Zr2Ni6Rh(111) slab in C2/m by r²SCAN => vacuum work function 4.45 eV
NiAg6Al2(110) slab in I4/mmm, without spin polarization by r²SCAN => vacuum work function 4.37 eV